Simulation summary

Within DFT (r2SCAN), a Zn atom (bonded to 4 O; 2.26 Å from the defect) at an O vacancy (charge +2; the missing O was bonded to 2 In and 2 Zn; nearest metals Zn at 1.9 Å, Zn at 2.3 Å, In at 2.3 Å, In at 3.0 Å and Zn at 3.3 Å) in a-InGaZnO4 at a low density of 4.75 g/cm³ (remark: such values missed their lab check; a learned potential made the glass; the structure isn't a minimum in HSE06; includes a lasting rearrangement of the glass) is found to have a ⁶⁷Zn NQCC (C_Q) of 37.7 MHz and a quadrupolar asymmetry of 0.65.